Simulation summary

- migration of Si along a Σ3 [1-10](111) symmetric tilt grain boundary in fcc-Cu: RPBE (remark: the same calculation in r2SCAN missed its lab check) migration barrier of the pair of substitutional Si and a vacancy on Cu sites (along [1-10]) 0.62 eV, migration barrier of the pair of substitutional Si and a vacancy on Cu sites (along [11-2]) 0.62 eV
- amorphous InGaZnO4 with a low mass density of 4.75 g cm⁻³, O atom (neighbours Zn at 1.90 Å (which has 2 O), Zn at 1.99 Å (4 O), In at 2.21 Å (6 O); 2.29 Å from the defect) at an O vacancy holding one H (charge 0; as H on metal; the missing O was bonded to 1 In and 3 Zn; nearest metals Zn at 1.8 Å, Zn at 1.9 Å, In at 2.1 Å, Zn at 2.3 Å and Zn at 3.4 Å): LAK on r2SCAN geometries (remark: not checked against measurements; a learned potential made the glass; this form is never the stable one in HSE06) isotropic ¹⁷O hyperfine coupling -52.6 MHz, principal ¹⁷O hyperfine value (smallest in size) -39.9 MHz, principal ¹⁷O hyperfine value (middle in size) -40.2 MHz, principal ¹⁷O hyperfine value (largest in size) -77.6 MHz
- gas-phase reaction TaCl5(NH3) → TaCl5 + NH3: a collision-limit estimate on ωB97M-V//PBE0-D3(BJ) (remark: not checked against measurements) log10 of an upper bound on the high-pressure rate constant in s⁻¹ (200 °C) 4.4, log10 of an upper bound on the high-pressure rate constant in s⁻¹ (300 °C) 6.7, log10 of an upper bound on the high-pressure rate constant in s⁻¹ (400 °C) 8.2
- wurtzite-phase Al0.67Sc0.33N(0001) layer between two platinum (111) contacts held at the same potential, film 8 cation layers thick, zigzag-chain ordering of the rarer cation, fcc Pt coherently strained to the film, abrupt monodomain model, top electrode's interface-facing metal layer fully substituted by Al, P pointing away from the bottom interface: r2SCAN+rVV10 (remark: not checked against measurements; an electrode reconstructed) shift of the top interface's electron barrier from the unmodified interface's -0.84 eV
- Q³ α-cristobalite SiO2(101) surface (4.9 SiOH nm⁻²), band of the rock of CH3 bonded to C (the lower in wavenumber of 2 such; 4 modes per cell) at the reacting site after the step O-H* + Ru(EtCp)(dmpd) → O-Ru(dmpd)* + EtCpH (dmpd = 2,4-dimethylpentadienyl), supercell cross-section 1.6 nm²: GGA-PBEsol (remark: not checked against measurements; the product may have lower forms) infrared intensity (per cell, field normal to the surface) 25 km/mol
- the aqueous cleavage of the Zr-N bond of Zr(OH)3-NHZr(OH)3 (a cluster model of the oxidised surface of a nitride of Zr) by H3PO4, 3 further explicit waters, etchant at 1 mol/L, a path on which the metal first binds the new group: r2SCAN-D4/SMD//B3LYP-D4 (remark: this method missed its lab check; includes the metal's uptake of water; the metal may hold too few waters; forms with a further bridge, which can be much lower, were left out) Gibbs energy of the second transition state relative to the separated reactants (Zr-N breaks, 25 °C) -142.5 kJ/mol
- tetragonal RuO2 in P42/mnm, No. 136, S interstitial (S_i), p(S2) = 1 bar, compound formation neglected: r2SCAN+rVV10 on rescaled r2SCAN geometries (remark: not checked against measurements; run without spin, though r2SCAN would give the crystal moments) log10 of the solubility in S atoms per host atom (100 °C) -43.6, log10 of the solubility in S atoms per host atom (400 °C) -26.7, log10 of the solubility in S atoms per host atom (800 °C) -18.8
- amorphous In-Ga oxide (In:Ga = 2:1), O atom (bonded to 3 In at 2.08 to 2.13 Å), defect-free, quenched sample 4: HSE06 on r2SCAN geometries (remark: such values missed their lab check; a learned potential made the glass) quadrupole coupling C_Q of ¹⁷O 3.54 MHz
- substitutional H on an O site in amorphous tin zinc oxide (Sn/Zn = 1/1), defect charge +1, H bridging Zn and Sn at 1.87 and 1.93 Å respectively, H to nearest O 2.89 Å: r²SCAN (remark: a learned potential made the glass; this method's wavenumbers just missed their lab check) highest harmonic wavenumber of H 1194 cm-1, Bader charge of H -0.46 e
- β-Si3N4(0001) with 6.0 OH/nm² and 6.0 NH/nm², band of the symmetric C-H stretch of CH3 bonded to N (6 modes per cell) at the reacting site after the step O-H* + Hf(NMe2)4 → O-Hf(NMe2)3* + HNMe2, supercell cross-section 1.5 nm²: r2SCAN+rVV10 (remark: such values missed their lab check in r2SCAN+rVV10; the product may have lower forms) harmonic wavenumber of the band's lowest mode 2942 cm-1, harmonic wavenumber of the band's highest mode 2958 cm-1, harmonic wavenumber (as seen by a field normal to the surface) 2957 cm-1, harmonic wavenumber (as seen by a field parallel to the surface) 2949 cm-1
- otherwise clean GaAs(110) surface, reaction AsH2* + H* → AsH* + H2(g) (elimination from an adsorbed fragment; the group's H leaves with the other site's H, and its As atom bonds to that site) at two bonded surface atoms (Ga-AsH2 and As-H), periodic surface cell, 1.35 nm²: r2SCAN+rVV10 (remark: not checked against measurements) reaction energy (to the separated products) 0.65 eV
- pristine Ir(111), N atom (in C8H24N4Ta; bonded to 2 C and Ta, and to Ir of the surface; one of 2 alike) of the adsorbed product of the step Ta(NMe2)5 → Ta(NMe2)4* + NMe2*, adsorbed at a surface density of 0.98 × 10¹⁴ per cm²: r2SCAN on r2SCAN+rVV10 geometries (remark: the product may have lower forms) Bader charge of N (ground state) -1.13 e, Bader charge of N (with the core hole, counting its charge) -1.15 e, adsorbate's gain of Bader electrons with the core hole (which overstates the charge transfer) 0.74, range of the initial-state N 1s shifts over the like atoms (highest less lowest) 0.22 eV
- a-InGaO (In:Ga = 1:1), O atom (bonded to 3 Ga; 3.01 Å from the defect) at an O vacancy (charge +2; the missing O was bonded to 1 In and 2 Ga; nearest metals Ga at 1.9 Å, Ga at 2.1 Å, In at 2.4 Å, In at 3.4 Å and In at 3.6 Å): r²SCAN (remark: not checked against measurements; a learned potential made the glass; without the cell's charged background, about 0.2 eV higher per unit of positive charge; with the core hole its sign may differ) initial-state O 1s binding-energy shift (relative to its element's mean in the defect-free film) 0.89 eV, initial-state O 1s binding-energy shift (relative to the same atom without the defect) 0.21 eV
- the aqueous cleavage of the Si-Si bond of SiF3-Si(SiH3)(GeH3)2 (a cluster model of SiGe) by HF, 3 further explicit waters, etchant at 1 mol/L, associative path: r2SCAN-D4/SMD//B3LYP-D4 (remark: this method missed its lab check) Gibbs energy of the reactant complex relative to the separated reactants (25 °C) 26.2 kJ/mol, Gibbs energy of the first intermediate relative to the separated reactants (adduct, 25 °C) 4.9 kJ/mol, Gibbs energy of the second transition state relative to the separated reactants (Si-Si breaks, 25 °C) 77.1 kJ/mol, Gibbs energy of the second intermediate relative to the separated reactants (with the bond broken and a new group on the center, 25 °C) 64.0 kJ/mol, Gibbs energy of the third transition state relative to the separated reactants (Si-O forms and H transfer, 25 °C) 61.5 kJ/mol, Gibbs energy of the product complex relative to the separated reactants (25 °C) -82.7 kJ/mol
- a shorted capacitor of polar (Pca21) Hf0.5Zr0.5O2 (001) between Mo-ended MoN(0001) electrodes, 8 cation planes thick, ordered alloy, NiAs-type MoN strained to fit the film, abrupt single-domain model, polarization counted from cubic fluorite: r2SCAN+rVV10 (remark: this method missed its lab check; the electrode is strained by up to 8.1%; includes any change in the interface's bonding) change in the electron barrier on polarization switching (pointing away from the electrode minus toward it) -0.96 eV, effective screening length -0.064 Å
- PbTiO3 (perovskite), (111)-oriented film under -2% biaxial strain, space group P1, pseudocubic axes with a ≤ b ≤ c: r2SCAN+rVV10 (remark: this method missed its lab check; functionals give different space groups; the cell is polar, so this may be a frozen ferroelectric's response; one mode may be slightly unstable; r2SCAN+rVV10 missed a lab check of how strain shifts anatase's soft mode) soft-mode frequency along a 65 cm-1, soft-mode frequency along b 65 cm-1, soft-mode frequency along c 66 cm-1, soft-mode share of the ionic permittivity along a 0.40, soft-mode share of the ionic permittivity along b 0.61, soft-mode share of the ionic permittivity along c 0.63